compound, system, theory, remark, result
underdense amorphous InGaZnO4 of density 5.53 g/cm³, "In atom (neighbours O at 2.09, 2.10, 2.20, 2.20, 2.20 and 2.49 Å; nearest metal Ga at 3.12 Å), melt-quench model no. 1, without defects", LAK ΔSCF on r2SCAN geometries, not checked against measurements; a learned potential made the glass, core-electron binding energy shift ΔCEBE of In 3d from the In mean in the defect-free film -0.11 eV
OH-terminated amorphous SiO2 (4.1 OH nm⁻²), "(1-ethyl-1,4-cyclohexadiene)(ethylbenzene)ruthenium adsorbed on a full inhibitor layer of acetic acid (bound by AcOH + OH* → C2H3O2* + H2O; 3.4 per nm²), less one molecule per cell,, in-plane cell area 1.45 nm²", transition-state theory on optB88-vdW//r2SCAN+rVV10, not checked against measurements; crowded by its periodic images; one patch of a glass that a learned potential made; the slab has a lower form; with estimated vibrations, "Arrhenius Ea for molecular desorption at 250 °C 1.04 eV; 150 °C rate constant for desorption as the intact molecule, as log10(k/s⁻¹) 6.6; 250 °C rate constant for desorption as the intact molecule, as log10(k/s⁻¹) 9.0; 350 °C rate constant for desorption as the intact molecule, as log10(k/s⁻¹) 10.6"
oxygen interstitial (O_i) in amorphous In-Ga oxide with In:Ga = 3:1, "at a site where it rests at charge 0 as a peroxide ion, with O bonded to Ga at 2.03 Å, Ga at 2.03 Å, In at 2.22 Å, and O bonded to In at 2.25 Å, In at 2.29 Å", r2SCAN meta-GGA, "a learned potential made the glass; not checked against measurements, and a related check on crystals missed; a single hole may be bound too weakly; one site in one model", U_eff -0.74 eV
monoclinic HfO2(-111) hydroxylated to 2.3 bridged and 2.3 terminal OH groups/nm², "adsorbed product of the step O-MoF5* + H2O → O-MoF4(OH)* + HF (earlier: MoF6 binds at O-H and loses F as HF), areal coverage of 0.76 per square nanometer", r2SCAN on r2SCAN+rVV10 geometries, the product may have lower forms, adsorbate-induced VL shift vs. the surface before adsorption -0.01 eV
"NH2/H-terminated Si(100)-(2×1) (one of each per dimer, all NH2 on one side of the row)", "etch step (*Si)2(*SiH)Si(NH2) + HF(g) + H2O(g) → (*Si)(*SiH)SiF(NH2) + *SiH + H2O(g) (HF breaking the Si-Si back bond, with H2O as the proton's relay), A_cell = 1.18 nm²", r2SCAN+rVV10, -, "Δμz per cell (TS − initial surface, z pointing out of the surface) -0.16 e Å; partial atomic charge (Hirshfeld) of the reacting F in the transition structure -0.30 e; partial atomic charge (Hirshfeld) of the reacting O in the transition structure -0.23 e; Δμ per cell along the outward normal (final minus initial surface, any gaseous product removed) 0.00 e Å"